{"compound": "HfZrS3", "space_group": "C2/m", "method": "r2SCAN", "calculated band-gap energy [eV]": 0.00}
{"compound": "Pb3Cd2S5", "space_group": "I4/mmm", "method": "LDA", "effective mass of electrons [m₀]": 0.23}
{"compound": "hexagonal TiCrP", "space_group": "P-62m, #189", "method": "LDA", "remark": "doubtful: it includes the strain energy of another functional's geometry", "formation energy [eV/atom]": -1.06}
{"compound": "monoclinic B4PAsBiSb", "space_group": "Pm, #6", "method": "PBEsol", "calculated band-gap energy [eV]": 0.20}
{"compound": "trigonal TaNb2MoCo8", "space_group": "P3m1, #156", "system": "under 2.5 GPa", "method": "r2SCAN", "magnetic moment [μB per atom]": 1.19}
{"compound": "rhombohedral SrLu2HfO6", "space_group": "R-3, #148", "system": "at the lattice parameters of SrLa2HfO6", "method": "HSE06", "calculated lowest direct bandgap [eV]": 4.835, "modulus of rigidity (Hill average) [GPa]": 59.19, "Young's modulus (Voigt–Reuss–Hill average) [GPa]": 144.4, "elastic stiffness constant C11 [GPa]": 198.9, "elastic stiffness constant C12 [GPa]": 57.91, "elastic stiffness constant C13 [GPa]": 23.38}
{"compound": "tetragonal NaGaTe2", "space_group": "P-4m2, #115", "system": "-1% (001) biaxial strain", "method": "PET-OMat-S (machine-learned potential)", "strain energy [meV atom⁻¹]": 0.997, "average in-plane normal stress (+ tensile, − compressive) [GPa]": -0.457}
{"compound": "orthorhombic Ag2TiTe3", "space_group": "Cmc21, #36", "method": "SevenNet-0 (machine-learned potential)", "modulus of rigidity (Hill average) [GPa]": 7.43, "Young's modulus (Voigt–Reuss–Hill average) [GPa]": 20.90, "ν (Hill average)": 0.406, "longitudinal wave velocity of the polycrystalline aggregate [km s⁻¹]": 2.934, "speed of sound (shear waves, polycrystal) [km s⁻¹]": 1.164, "Debye temperature from elastic constants [K]": 122.9}
{"compound": "B2 IrAl", "system": "-0.75% (111) biaxial strain", "method": "LDA", "density of states within about 0.2 eV of the Fermi energy [states/eV per atom]": 0.286, "strain energy [meV atom⁻¹]": 2.302, "average in-plane normal stress (+ tensile, − compressive) [GPa]": -3.765}
{"compound": "orthorhombic ordered Hg0.25Zn0.75S0.5Se0.5", "space_group": "Pmm2, #25", "method": "PET-MAD-S 1.6 (machine-learned potential)", "modulus of rigidity (Hill average) [GPa]": 25.56, "Young's modulus (Voigt–Reuss–Hill average) [GPa]": 67.55, "ν (Hill average)": 0.322, "longitudinal wave velocity of the polycrystalline aggregate [km s⁻¹]": 4.141, "speed of sound (shear waves, polycrystal) [km s⁻¹]": 2.123, "Debye temperature from elastic constants [K]": 250.2}
{"compound": "cubic Ta5Ti3", "space_group": "Im-3m, #229", "system": "at the lattice parameters of Ta5W3", "method": "PBEsol", "frequency of the lowest Γ-point optical mode (negative values denote imaginary frequencies) [1/cm]": 24.11}
{"compound": "rhombohedral NiAu", "space_group": "R-3m, #166", "system": "at the lattice parameters of PdAu", "method": "AM05", "magnetic moment [μB per atom]": 0.25}
{"compound": "rhombohedral CuInGe2O6", "space_group": "R3, #146", "system": "at the lattice parameters of CuInSi2O6", "method": "LDA", "density of states within about 0.2 eV of the Fermi energy [states/eV per atom]": 0.377}
{"compound": "tetragonal ordered Hf0.5Zr0.5NiSi2", "space_group": "P4mm, #99", "system": "under 2 GPa", "method": "MACE-MPA-0 (machine-learned potential)", "average volume per atom [Å³/atom]": 14.8}
{"compound": "orthorhombic CdMnOS", "space_group": "Pmmn, #59", "system": "↑↑↓↓ spin order", "method": "OFR2", "magnetic moment [μB per atom]": 0.00}
{"compound": "trigonal Mg5HgS4Se2", "space_group": "P3m1, #156", "system": "-4.5% (11-20) biaxial strain", "method": "PBEsol", "average volume per atom [Å³/atom]": 23.3}
{"compound": "Na2Ba2UO2S4", "space_group": "P-1", "system": "+3% biaxial strain in the (001) plane", "method": "EV93", "average ε_∞": 4.594, "orientationally averaged refractive index in the long-wavelength limit": 2.143}
{"compound": "monoclinic ordered NbMo2.5W2.5", "space_group": "P2/c, #13", "system": "+1% (001) biaxial strain", "method": "CHGNet 0.3.0 (machine-learned potential)", "average volume per atom [Å³/atom]": 16.5}
{"compound": "tetragonal Ti8Ru3Cu5", "space_group": "P4mm, #99", "method": "r2SCAN", "density of states within about 0.4 eV of the Fermi energy [states/eV per atom]": 0.965}
{"compound": "monoclinic CoRu5Sn6", "space_group": "C2/m, #12", "system": "+1.2% (001) biaxial strain", "method": "CHGNet 0.3.0 (machine-learned potential)", "strain energy [meV atom⁻¹]": 1.823, "average in-plane normal stress (+ tensile, − compressive) [GPa]": 1.250}
{"compound": "hexagonal TiMo2AlC2", "space_group": "P63/mmc, #194", "method": "MACE-MPA-0 (machine-learned potential)", "average volume per atom [Å³/atom]": 12.1}
{"compound": "tetragonal ordered Ti4Mo0.5W0.5Co3", "space_group": "I4/mmm, #139", "system": "at the lattice parameters of Ti8MoWRh6", "method": "PBEsol", "density of states within about 0.4 eV of the Fermi energy [states/eV per atom]": 1.083, "degree of spin polarisation around E_F [%]": 4.95, "largest local spin magnetic moment μ_spin [μ_B]": 0.567}
{"compound": "URuGa5", "space_group": "P4/mmm", "method": "PET-OMat-S (machine-learned potential)", "average volume per atom [Å³/atom]": 18.3}
{"compound": "rhombohedral K4CuBr5", "space_group": "R3m, #160", "method": "r2SCAN", "directionally averaged hole effective mass (harmonic mean) [m₀]": 3.400}